Calculated properties

Crystal; Case; Theory; Remark; Thermochemical threshold at 0 K [eV]
the gas-phase dissociative electron attachment e⁻ + IrO2(OH) → IrO(OH)⁻ + O; -; ωB97M-V//ωB97X-D3(BJ); not checked against measurements; 2.33
production of SH⁻ plus SnH3 by dissociative attachment of a free electron to vapor-phase SnH3(SH); -; r2SCAN-D4//ωB97X-D3(BJ); not checked against measurements; 0.79
the gas-phase ion-pair formation e⁻ + c-C3F6 → C3F5⁺ (SMILES F[C]1C(F)(F)C1(F)F) (rearranged) + F⁻ + e⁻; parent molecule: hexafluorocyclopropane; r2SCAN-D4//ωB97X-D3(BJ); not checked against measurements; 8.00
electron-impact ion-pair formation from gas-phase CF3SH giving CF2SH⁺ and F⁻; parent molecule: trifluoromethanethiol; ωB97M-V//ωB97X-D3(BJ); not checked against measurements; 9.39
gas-phase dissociative ionization e⁻ + RhCp(C2H4) → RhCp⁺ + C2H4 + 2 e⁻; -; PBE0-D3(BJ)//ωB97X-D3(BJ); not checked against measurements; 8.39
the gas-phase dissociative ionization e⁻ + ZnS → Zn + S⁺ + 2 e⁻; -; B2GP-PLYP-D3(BJ)//ωB97X-D3(BJ); not checked against measurements; 11.61
electron-impact ion-pair formation from gas-phase SiH2Br2 giving SiHBr2⁺ and H⁻; -; r2SCAN-D4//ωB97X-D3(BJ); not checked against measurements; 10.66
gas-phase dissociative electron attachment e⁻ + TiCpMe → TiMe⁻ + Cp; -; PBE0-D3(BJ)//ωB97X-D3(BJ); not checked against measurements; 3.62